Computed values

Task: estimate the OFR2 result for the neutral Pd self-interstitial in LuPd₂Si₂ (I4/mmm) (25 atoms per supercell).
Answer: near-Fermi-level density of states (DOS, window half-width ≈ 0.4 eV) 0.444 states/eV per atom

Task: estimate the DFT-PBEsol result for MgPtAs (F-43m).
Answer: volume per atom 18.4 Å^3/atom

Task: estimate the rMS-RPBEl result for Ti₂Pt₂Pd (P4/mbm).
Answer: near-Fermi-level density of states (DOS, window half-width ≈ 0.2 eV) 0.566 states/eV per atom

Q: What does DFT-r2SCAN give for the (100) surface of InGaAs2 (P-4m2) (10.4 Å film)?
A: The electron affinity (EA) is 4.01 eV.

Task: estimate the BEEF-vdW result for As substituting for P in MgZnSi2P4 (I-4) (1 in 16) (remark: doubtful: it includes the strain energy of another functional's geometry).
Answer: energy of substitution 0.37 eV

Task: estimate the DFT-PBEsol result for Fe4Pt2Pd3 (C2/m).
Answer: volume per atom 13.5 Å^3/atom

Q: What does r²SCAN+rVV10 give for Ta incorporated on the Zr sublattice in ZrGeSSe₃ (Cmc2₁) (1/6 substitution)?
A: The energy of substitution is 2.49 eV.

Q: What does DFT-PBEsol give for TiMnSb (Pnma) (remark: without LO-TO splitting)?
A: The top zone-centre optical mode is 284 cm^-1.